Calculated properties

PET-OMat-S (machine-learned potential) predicts that Mn substituting for Ni (next to 3 Co, 2 Fe and 7 Ni) in FeCo7Ni4 (space group Cm) (1 in 12) has a substitution energy of 0.13 eV.

HSE06 predicts that As substituting for Se in MgZn3SeTe3 (space group R3m) (1 in 4) has a calculated max. energy gap near E_F of 2.266 eV and a calculated E_LUMO − E_HOMO of 0.000 eV.

BLYP gives a (11-20) film of CoNiCu3 (about 7 Å thick, with Ru for the outermost Co) a D(E) averaged from about 0.2 eV below to about 0.2 eV above E_F of 0.801 states/eV per atom, a spin polarisation of the electronic states near the Fermi level of -42.93 % and a maximum local spin moment of 1.582 μ_B.

EAM (force field) predicts that the (11-20) face of intermetallic Co2NiAl3 (space group P3m1, trigonal) (8.1 Å film) has a γ_surf of 2.31 J/m2.

HSE06 gives the (110) surface of Ti4WCo3 (space group P4/mmm) (10.7 Å film) a WF of 4.39 eV.

r²SCAN gives LaTaN2O (space group P21/m) a m_h* (harmonic average over directions) of 1.030 m0.

rev-vdW-DF2 predicts that Hf3S4Se2 (space group P31m, trigonal) has a calculated smallest direct gap of 1.652 eV.

PBEsol predicts that the (100) face of scandium hafnium titanium antimonide ScHfTi2Sb2 (space group I4mm, tetragonal) (9.9 Å film) has a WF of 3.82 eV.

HSE06 predicts that a (101) thin film of intermetallic BaMgAu (about 12 Å thick (on the ordered crystal's own axes), with Si for the outermost Au) has a calculated E_gap of 0.00 eV.

PBEsol gives a neutral Ir-on-Pd antisite (next to 12 Pd) in IrPd7 (space group Fm-3m) (32-atom cell) a D(E) averaged from about 0.4 eV below to about 0.4 eV above E_F of 1.548 states/eV per atom.

TM predicts that the (001) face of dirubidium chromium tetrachloride (space group I4/mmm, tetragonal) (7.9 Å film) has a WF of 2.49 eV.

PBEsol gives Lu substituting for Ba in BaZrSiO5 (space group C2/c) (1 in 4) a cell spin magnetic moment of 1 μ_B and a maximum local spin moment of 0.163 μ_B.

LDA gives the (111) face of intermetallic Rh3Ga (space group Pm-3m, cubic) (13.1 Å film) a D(E) averaged from about 0.2 eV below to about 0.2 eV above E_F of 1.263 states/eV per atom.

PBEsol predicts that the (010) face of lutetium tungsten oxide LuWO4 (space group P2/c, monoclinic) (11.0 Å film) has a WF of 3.71 eV.

HSE06 gives the (110) face of intermetallic PtAuGa2 (space group Pmc2_1, orthorhombic) (9.3 Å film) a D(E) averaged from about 0.2 eV below to about 0.2 eV above E_F of 0.229 states/eV per atom.

r²SCAN predicts that intermetallic Pt5Ag3 (space group Cmmm, orthorhombic) has a D(E) averaged from about 0.4 eV below to about 0.4 eV above E_F of 0.760 states/eV per atom.

HISS predicts that the (11-20) face of intermetallic ZrAuGa (space group P-6m2, hexagonal) (4.3 Å film) has a WF of 4.34 eV.

r²SCAN gives Re substituting for W (next to 1 V and 7 W) in V2W7 (space group P-3m1) (1 in 28) an a of 4.416 Å, a c-axis length of 8.133 Å, a doped-site bond distance d_avg, averaged over the 8 nearest neighbours of 2.700 Å and a relative change in volume per atom of -0.217 %.

rMS-RPBEl predicts that a (100) film of Ta4W (about 7 Å thick ({210} on the underlying cubic axes), with Nb for the outermost Ta) has a D(E) averaged from about 0.2 eV below to about 0.2 eV above E_F of 1.006 states/eV per atom.

r²SCAN gives the (11-20) face of GdZnPO (space group R-3m, rhombohedral) (7.8 Å film) a γ_surf of 1.05 J/m2.

HSE06 gives Pd3Au3Ag3In5Sn (space group R3, rhombohedral) a calculated E_gap of 0.00 eV.

mBEEF gives the hafnium titanium silicide Hf2Ti3Si4 (space group P2_1/c, monoclinic) a D(E) averaged from about 0.4 eV below to about 0.4 eV above E_F of 0.566 states/eV per atom.

PBEsol gives the tantalum niobium vanadium carbide Ta4Nb2VC7 (space group R3m, rhombohedral) a D(E) averaged from about 0.4 eV below to about 0.4 eV above E_F of 0.368 states/eV per atom.

LDA gives the (11-20) face of zinc molybdenum nitride ZnMoN2 (space group P6_3/mmc, hexagonal) (7.2 Å film) a WF of 4.38 eV.